chlorine-on-oxygen substitutional defect in In$_2$O$_3$ (amorphous), for E$_F$ at the conduction band minimum and ½Cl$_2$ and ½O$_2$ reservoirs, at the oxygen site formerly bound to indium at 2.09, 2.14 and 2.17 Å by DD-PBE0 (remark: a learned potential made the glass; not checked against measurements; one site in one model) => formation energy in charge state +1 0.74 eV
SiH3SiH2 adsorbed on Si-terminated ZrSi2(021) (axes c < a < b) by r2SCAN+rVV10//rev-vdW-DF2 (remark: the same calculation in rev-vdW-DF2 missed its lab check) => E$_f$ (vs. SiH$_4$(g), H$_2$(g)) -1.31 eV
atomic Al adsorbed on Al-terminated θ-CuAl2(001) by r2SCAN+rVV10//rev-vdW-DF2 (remark: the same calculation in rev-vdW-DF2 missed its lab check) => ΔE$_f$ (reference: Al(s)) 0.16 eV
adsorbed Mo(NH$_3$)Br$_2$ on β-phase Mo$_2$N(001) with a mixed Mo–N termination by r2SCAN+rVV10//rev-vdW-DF2 (remark: the same calculation in rev-vdW-DF2 missed its lab check; some starts fell apart, so it may be short-lived) => formation energy (reference phases: Mo(s), HBr(g), NH$_3$(g), H$_2$(g)) -4.56 eV
W(CH$_2$)/W(110) adsorption system by optB88-vdW//rev-vdW-DF2 (remark: the same calculation in rev-vdW-DF2 missed its lab check) => formation energy referenced to solid W and gas-phase CH$_4$ and H$_2$ 1.76 eV
CCC(C)CCHCO/Ru(10-11) adsorption system by r2SCAN+rVV10//rev-vdW-DF2 (remark: the same calculation in rev-vdW-DF2 missed its lab check) => formation energy referenced to gas-phase CH$_4$, H$_2$O and H$_2$ 9.31 eV
TaC (Fm-3m), neutral Ta vacancy by PBEsol on r2SCAN geometries (remark: not checked against measurements) => E$_f$ (bulk Ta reference) 4.17 eV
CH$_3$C(O)$_2$CHC(C)O/Mo(110) adsorption system by RPBE//rev-vdW-DF2 (remark: the same calculation in rev-vdW-DF2 missed its lab check) => formation energy referenced to gas-phase CH$_4$, H$_2$O and H$_2$ 5.63 eV
CH$_2$CC(C)CHCHC on Ni/Si-terminated NiSi(111) by RPBE//rev-vdW-DF2 (remark: the same calculation in rev-vdW-DF2 missed its lab check) => E$_f$ (vs. CH$_4$(g), H$_2$(g)) 11.00 eV
Al(CH3CH(CH2)CH3)I adsorbed on Al-terminated γ-TiAl(110) by rev-vdW-DF2 (remark: this method missed its lab check; some starts fell apart, so it may be short-lived) => formation energy (reference phases: Al(s), CH$_4$(g), HI(g), H$_2$(g)) 0.03 eV
interstitial H near the interface of Si4O5N2 on Si(001), 0.9 Å into the Si from interface 1, bonded to 1 N at charge +1, bonded to 1 Si at charge -1, Fermi level at the VBM of Si, against H2 molecules by HISS (remark: one site in one model; a lower state of another sort isn't counted; not checked against measurements) => defect formation energy in charge state 0 1.57 eV
N vacancy near the Si$_3$N$_4$/polar-Al$_{0.25}$Ga$_{0.75}$N interfaces, 0.8 Å into the Al0.25Ga0.75N from interface 2, the N face, (000-1), of Al0.25Ga0.75N against Si3N4, at a site bonded to 3 Ga + 1 Si, Fermi level at the VBM of Al0.25Ga0.75N, against N2 molecules by HSE (remark: one site in one model; not converged with the cell's size; not checked against measurements) => defect formation energy in charge state -3 16.06 eV
interstitial H near the interface of SiO2 on the polar faces of 4H-SiC, 4.6 Å into the 4H-SiC from interface 1, the Si face, (0001), of 4H-SiC against SiO2, bonded to 1 C + 1 Si at charge +1, bonded to 3 Si at charge -1, Fermi level at the VBM of 4H-SiC, against H2 molecules by HISS (remark: one site in one model; its depth differs with its charge; not checked against measurements) => defect formation energy in charge state -1 4.50 eV
TiF$_2$ adsorbed on C54-TiSi$_2$(111) with Si termination by optB88-vdW//rev-vdW-DF2 (remark: the same calculation in rev-vdW-DF2 missed its lab check) => formation energy referenced to solid Ti and gas-phase HF and H$_2$ -3.70 eV
single F-for-O substitution in an amorphous oxide with cation composition In:Ga:Zn = 1:1:4, O site, original bond lengths Ga–O 1.84 Å, Zn–O 1.99 and 2.25 Å, In–O 2.18 Å, E$_F$ at the CBM, referenced to ½F$_2$ and ½O$_2$ by HSE06 (relaxed in HSE06) (remark: a learned potential made the glass; not checked against measurements; one site in one model; in a larger cell the conduction band may take its electrons) => formation energy in charge state -1 0.09 eV
N on O's site in amorphous Ga-Zn oxide (Ga:Zn = 2:1), at an O site originally bonded to Ga at 1.87 Å, Ga at 1.90 Å, Ga at 1.94 Å, Fermi level at the conduction band minimum, against ½N2 and ½O2 by r²SCAN (remark: a learned potential made the glass; not checked against measurements, and a related check on crystals missed; one site in one model) => formation energy in charge state +1 6.16 eV, formation energy in charge state -1 3.09 eV
SiCl adspecies on the Si-terminated (011) surface of IrSi (cell axes b < a < c) by RPBE//rev-vdW-DF2 (remark: the same calculation in rev-vdW-DF2 missed its lab check) => formation energy referenced to gas-phase SiH$_4$, HCl and H$_2$ -1.48 eV
CH$_3$C(CH$_2$)N on Al/Ni-terminated NiAl(110) by r2SCAN+rVV10//rev-vdW-DF2 (remark: the same calculation in rev-vdW-DF2 missed its lab check) => formation energy referenced to gas-phase CH$_4$, NH$_3$ and H$_2$ 2.99 eV
Rh(CH3CH(CH2)CH3)F2 adsorbed on Al/Rh-terminated RhAl(110) by optB88-vdW//rev-vdW-DF2 (remark: the same calculation in rev-vdW-DF2 missed its lab check) => formation energy (reference phases: Rh(s), CH$_4$(g), HF(g), H$_2$(g)) 1.34 eV
a-Ga-Zn-O (Ga:Zn = 5:1) containing an O_i defect, site geometry at q = 0: peroxide, O(1)–Ga 1.93, 1.95 Å, O(2)–Ga 2.02, 2.04 Å, E$_F$ = E$_C$, ½O$_2$ reference by HSE06 (relaxed in HSE06) (remark: a learned potential made the glass; not checked against measurements, and a related check on crystals missed; one site in one model; includes a lasting rearrangement of the glass) => formation energy in charge state 0 0.92 eV, formation energy in charge state -1 -0.57 eV, formation energy in charge state -2 -2.62 eV
interstitial Cl in amorphous InGaZnO4 of low density (4.75 g/cm³), at a site where it rests at charge -1 as a chloride ion, with Cl bonded to Zn at 2.25 Å, Zn at 2.67 Å, Fermi level at the conduction band minimum, against ½Cl2 by HSE (remark: a learned potential made the glass; not checked against measurements; one site in one model) => formation energy in charge state -1 -2.35 eV
Ti(NH)I$_2$ on N/Ti-terminated TiN(100) by rev-vdW-DF2 (remark: this method missed its lab check) => formation energy (reference phases: Ti(s), HI(g), NH$_3$(g), H$_2$(g)) -5.14 eV
CNH adsorbed on RhSi(011) (MnP type, b < a < c setting) with Si termination by RPBE//rev-vdW-DF2 (remark: the same calculation in rev-vdW-DF2 missed its lab check) => formation energy referenced to gas-phase CH$_4$, NH$_3$ and H$_2$ 2.83 eV
Al(CH$_3$)/Co(0001) adsorption system by RPBE//rev-vdW-DF2 (remark: the same calculation in rev-vdW-DF2 missed its lab check) => formation energy referenced to solid Al and gas-phase CH$_4$ and H$_2$ -0.26 eV